According to r²SCAN+U, tavorite-type vanadium fluorophosphate has a field gradient Vzz (F) of 12.2 ×10²¹ V/m² and a field gradient's asymmetry (F) of 0.03. According to DFT-r2SCAN, EuGa3(BO3)4 (C2) has a formation energy of -2.5 eV per atom. At the r²SCAN+rVV10 level, CaHCl3 (P2_1/c) shows a formation energy of -1.9 eV per atom. At the DFT-r2SCAN level, Ca2AgAtO6 (R3) shows a sunlight absorbed by an opaque piece of 76 %, a daylight through a 10 nm film of 76 %, a width of hyperbolic range of 0.00 eV and a mean interband ε2 from 800 to 2500 nm of 7.5. According to DFT-r2SCAN, intermetallic HfNiPdAl (P6_3mc) has a states at Fermi level with spin-orbit coupling of 0.59 per eV per atom. According to DFT-r2SCAN, the aluminum sulfide Al5S8 (F-43m) has a states at the Fermi level of 0.37 per eV per atom. According to DFT-r2SCAN, intermetallic Ti2Pt2In (P4_2/mnm) has a volume of 17 Å³ per atom. According to DFT-r2SCAN, Ba5Ir2O9 (P321) has a bulk modulus of 85 GPa. According to DFT-r2SCAN, intermetallic La4IrPd (P2_1/m) has an absorption of a small sphere in water (400 to 700 nm) of 22 μm²/μm³ and an absorption of a small sphere in water (700 to 1350 nm) of 5.1 μm²/μm³. At the DFT-r2SCAN level, the barium yttrium titanium oxide Ba6Y2Ti4O17 (P6_3/mmc) shows a formation energy of -3.4 eV per atom. According to DFT-r2SCAN, Ti4CSb2N (P-3m1) has a field gradient Vzz (N) of -0.54 ×10²¹ V/m², a field gradient's asymmetry (N) of 0.00, a quadrupole coupling size (N) of 0.266 MHz and a highest NQR line (N) of 0.199 MHz. At the DFT-r2SCAN level, intermetallic MgRuCuZn (Pmmm) shows a nearest neighbours (Mg–Cu) of 2.61 Å and a nearest neighbours (Ru–Zn) of 2.61 Å. According to r²SCAN+U, CuMgAs2O7 (P2_1/c) has a mean Bader charge (Cu) of 1.33 e, a mean Bader charge (Mg) of 1.79 e, a mean Bader charge (As) of 2.88 e and a mean Bader charge (O) of -1.27 e. According to r²SCAN+rVV10, La4AsSeS2 (P2/m) has a colour CIELAB (L*) of 45, a colour CIELAB (a*) of -6, a colour CIELAB (b*) of -18 and a colour CIELAB (C*) of 19. At the r²SCAN+U+rVV10 level, manganese(II) tungstate (C2/c) shows an energy above hull of 69 meV/atom and a density of 7.34 g/cm³. In the lab, MnWO4 (wolframite, P2/c) shows a density of 7.228 g/cm³ (298 K, X-ray diffraction). According to DFT-r2SCAN, intermetallic Y4ScCu5 (P4/mmm) has a formation energy of -0.2 eV per atom.